At the r2SCAN+rVV10 level, SiCl4 adsorbed on a-Al2O3 slab with 7.2 surface OH per nm² (1.11 nm² supercell) (remark: includes a surface proton's move; one patch of a glass that a learned potential made; the slab has a lower form) shows a shortest distance from the molecule's Si to the surface's O of 1.71 Å, a shortest distance from the molecule's Cl to the surface's H of 2.11 Å, an elongation of the molecule's most stretched Si-Cl bond on adsorption of 16 % and a net Bader charge of the adsorbed molecule of 0.01 e.